Computed values

Formula  Symmetry  System  Functional  Result
cubic CaCl₂  Fm3̄m  -  r²SCAN+rVV10  lowest optical vibration 166 cm⁻¹; width of negative permittivity between 30 and 330 cm⁻¹ 119 cm⁻¹
rhombohedral YSc₃(BO₃)₄  R32  gap: G0W0  the Bethe-Salpeter equation (on r²SCAN's bands, from G0W0's gap)  theoretical photon energy of the first bright exciton (counted from G0W0's gap) 6.88 eV
MnP-type IrSi  Pnma  wavelength: 633, thickness: 10  r²SCAN  chroma C* 6; share of sunlight that a flat surface absorbs 58 %; transmittance of daylight through a film 10 nm thick 39 %; width of the hyperbolic range of photon energy 0.58 eV; contrast of the reflectance between polarisations at 633 nm 15 points
CaAuH  P4/nmm  -  r²SCAN  net moment 0.00 μB/atom